{"formula": "KThPt2Sb2", "sg": "P-3m1", "xc": "r2SCAN+rVV10", "Th 6d projected DOS at the Fermi level (states/eV per Th atom)": 0.32, "Th 5f projected DOS at the Fermi level (states/eV per Th atom)": 0.15, "Pt 5d projected DOS at the Fermi level (states/eV per Pt atom)": 0.18, "Sb 5s projected DOS at the Fermi level (states/eV per Sb atom)": 0.010, "Sb 5p projected DOS at the Fermi level (states/eV per Sb atom)": 0.37}
{"formula": "Tm2Ni2Sn", "sg": "P4/mbm", "xc": "r2SCAN meta-GGA", "Tm 5d projected DOS at the Fermi level (states/eV per Tm atom)": 0.57, "Ni 3d projected DOS at the Fermi level (states/eV per Ni atom)": 0.36, "Sn 5s projected DOS at the Fermi level (states/eV per Sn atom)": 0.026, "Sn 5p projected DOS at the Fermi level (states/eV per Sn atom)": 0.35}